First-principles data

When the transition state of the gas-phase ligand exchange Si(CH3)3(N(CH3)2) + AlCl3 → SiCl(CH3)3 + Al(N(CH3)2)Cl2 (reaction path with spin multiplicity 1) is calculated with ωB97X-D3(BJ), the length of the forming Al–N bond is 1.85 angstrom and the Mayer bond order of the developing aluminum–nitrogen bond is 0.85.

When EtI adsorbed on 4H-SiC(0001), with one OH on each top Si atom (undissociated, 1.02 molecules/nm²) is calculated with HSE06-D3//r2SCAN+rVV10 (remark: not checked against measurements; an idealized termination), the adsorption energy (negative if bound) is -0.41 eV.

We ran HISS on V_O + S near the interface of a-SiO2 on a-InGaZnO4 (model 2) (0.4 Å from interface 1 on the amorphous SiO2 side) (remark: one site in one model; includes a wider rearrangement of the stack; not checked against measurements) and found that its passivation reaction energy (negative if exothermic) exchanging atoms with orthorhombic S8 (Fermi level at mid-gap of amorphous InGaZnO4) is -0.99 eV and its reaction energy of defect + H2S → passivated defect + H2 (negative if exothermic), Fermi level at mid-gap of amorphous InGaZnO4 is -0.49 eV.

We ran LAK on W3Ni2N [#213] (cell and coordinates from the r²SCAN meta-GGA) and found that its ⟨vF⟩ is 1.86 ×10⁵ m/s.

We ran ωB97M-V/C-PCM//B3LYP-D4 on the splitting of the silicon–nitrogen bond of Si(NH2)2-NH in the Si(NH2)2NH(SiH2NH) ring, a molecular model of silicon nitride, on reaction with OH⁻ in water (with 3 extra explicit water molecules and 1 M etchant, via an associative route) (remark: this method missed its lab check; ωB97M-V's Si-N barriers are far below those from measured etch rates) and found that its activation free energy at 25 °C (largest rise from the reactants or any earlier minimum) is 53.0 kJ mol⁻¹ and its log10 k (Eyring, per bond, k in s⁻¹, 25 °C, 1 M etchant) is 3.5.

When the reaction Ru(PhEt)(Et-chd·H)* + H2 → RuH(PhEt)(Et-chd·H)* + H* (with that H on an atom that held the fragment) on amorphous Al2O3 with 7.2 OH sites per square nanometer on which Ru(PhEt)(Et-chd) has chemisorbed by Ru-O bond formation and H transfer from surface O-H to the Et-chd ligand (A = 1.11 nm² per cell) is calculated with rev-vdW-DF2//r2SCAN+rVV10 (remark: not checked against measurements; a lower path may exist; one patch of a glass that a learned potential made; the adsorbed and transition states count from slightly different forms of the surface; the reference surface relaxed to a lower form; the slab has a lower form; the surface rearranged as it relaxed), the barrier height measured from the adsorbed state is 0.88 eV.

We ran DFT (LDA) on wz-Al0.83Sc0.17N with a cation-site La concentration of 8.33% (0 GPa, Al36Sc8La4N48 quasirandom supercell, single configuration) (remark: the same calculation in r2SCAN+rVV10 missed its lab check) and found that its thickness-mode electromechanical coupling coefficient kt² is 14.9 %.

When an isolated neutral Li–Al atom pair (zero of energy at infinitely separated atoms, lowest electronic state obtained) is calculated with scalar-relativistic CCSD(T) (remark: not checked against measurements), the interatomic potential at 0.6 Å is 88.72 eV, the interatomic potential at 0.7 Å is 54.02 eV, the interatomic potential at 0.8 Å is 34.34 eV, the interatomic potential at 0.9 Å is 22.89 eV, the interatomic potential at 1 Å is 15.97 eV and the interatomic potential at 1.1 Å is 11.54 eV.

When W–H bond scission of WH* to W* + H* over W(110) is calculated with rev-vdW-DF2 (remark: this method missed its lab check), the transition-state energy relative to the adsorbed reactant is 0.14 eV.

We ran hybrid DFT (HSE06) on wurtzite AlN with Fe on 16.7% of the cation sites (stress-free, one quasi-random Al40Fe8N48 cell) (remark: this method missed its lab check; an electronic state is unsure) and found that its theoretical band gap (counting any defect levels) is 2.5 eV.

We ran ωB97M-V//ωB97X-D3(BJ) on F atom loss from gaseous SiHF to form SiH (remark: not checked against measurements) and found that its bond dissociation energy D_0 is 6.22 eV.

When the reaction Mo((CH3)3CN)2(N(CH3)2)2* + H* → Mo((CH3)3CN)2(N(CH3)2)* + HN(CH3)2* on Si-terminated tetragonal MoSi2(112) is calculated with optB88-vdW//rev-vdW-DF2 (remark: this method puts whole depositions too far uphill), the reaction energy for separately adsorbed reactants and products is -0.95 eV.

When an O atom (of a hydroxyl; neighbours Zn at 2.11 Å (which has 4 O), In at 2.28 Å (5 O), In at 2.46 Å (5 O); H at 0.985 Å; 0.99 Å from the defect) at an O vacancy holding two H (charge +2; as one H on metal and a hydroxyl; the missing O was bonded to 1 In, 1 Ga and 2 Zn; nearest metals Zn at 1.8 Å, Zn at 2.0 Å, Ga at 2.2 Å, In at 2.9 Å and Zn at 3.3 Å) in amorphous oxide with a metal composition of In:Ga:Zn = 2:1:2 is calculated with LAK ΔSCF on r2SCAN geometries (remark: a learned potential made the glass; without the cell's charged background, about 0.2 eV higher per unit of positive charge), the XPS chemical shift ΔEb of the O 1s level relative to its mean in the defect-free film is 1.35 eV.

When an O atom (bonded to 1 In, 1 Ga and 2 Zn; 3.19 Å from the defect) at interstitial H (charge -1; as a hydroxyl; nearest metals Ga at 2.4 Å, Ga at 2.5 Å, Zn at 2.8 Å, Ga at 2.9 Å and Ga at 3.1 Å) in InGaZnO4 in the amorphous state is calculated with DFT (r2SCAN) (remark: not checked against measurements; a learned potential made the glass; metals trap two of the electrons, and in HSE06 such forms are almost never as stable as charge +1; without the cell's charged background, about 0.2 eV higher per unit of positive charge; with the core hole its sign may differ), the initial-state O 1s core-level binding energy shift relative to the O average in the defect-free film is 0.05 eV and the initial-state O 1s core-level shift (CLS) from the same atom's binding energy in the pristine structure is 0.09 eV.

We ran HSE06-D3(BJ)//r2SCAN+rVV10 on the reaction N-H* + MoCp2H2 → N-MoH2(C5H5)* + CpH (MoCp2H2 = bis(cyclopentadienyl)dihydridomolybdenum) on AlN(0001) with 0.75 ML NH2 + 0.25 ML NH3 on the surface Al atoms (A = 1.00 nm² per cell) (remark: not checked against measurements; other bonds change too; the gaseous product is hardly bound there; the polar slab has an unscreened field) and found that its energy change of reaction from isolated reactants to adsorbed products is 1.73 eV.

When the gas-phase ion-pair formation e⁻ + V(OiPr) → V⁺ + OiPr⁻ + e⁻ is calculated with r2SCAN-D4//ωB97X-D3(BJ) (remark: not checked against measurements), the thermochemical onset at 0 K is 9.15 eV.